DFT (r2SCAN) predicts that the (221) surface of V2WRe (Fm-3m) has a work function Φ of 4.19 eV.
DFT (r2SCAN) gives PtS-type platinum monoxide(211) a work function Φ of 5.93 eV.
DFT (PBEsol) predicts that the (30-31) surface of BaPd3Cu2 (P6/mmm) has a work function Φ of 3.80 eV.
DFT (r2SCAN) predicts that the (211) surface of Mo5Ge3 (I4/mcm) has a work function Φ of 4.55 eV.
DFT (r2SCAN) gives Nb₈Re(310) (I4/mmm) a work function Φ of 3.95 eV.
DFT (r2SCAN) gives LiIr(0001) (P6̄m2) a work function Φ of 1.97 eV.
DFT (r2SCAN) predicts that Pr₃Si₂(211) (P4/mbm) has a work function Φ of 3.05 eV.
DFT (r2SCAN) gives LiCuIn₄(001) (I4/mcm) a work function Φ of 3.28 eV.
r2SCAN+rVV10 gives La₅SbTe₄(110) (I4/mmm) a work function Φ of 2.97 eV.
DFT (r2SCAN) predicts that La₂PdCu₃(102) (Fmmm) has a work function Φ of 3.17 eV.
DFT (r2SCAN) gives Ti₃Ge₂(100) (P4/mbm) a work function Φ of 3.80 eV.
DFT (r2SCAN) gives L12 YPd₃(111) (Pm3̄m) a work function Φ of 4.00 eV.
DFT (r2SCAN) predicts that ZrMoGe(112) (Pnma) has a work function Φ of 4.15 eV.
DFT (r2SCAN) predicts that L12 LaPd₃(111) (Pm3̄m) has a work function Φ of 3.53 eV.
DFT (r2SCAN) gives Sc₅SbSe₄(101̄7) (R3̄m) a work function Φ of 3.05 eV.
DFT (r2SCAN) predicts that the (010) facet of trititanium pentoxide (Ti₃O₅) (C2/m) has a work function Φ of 3.32 eV.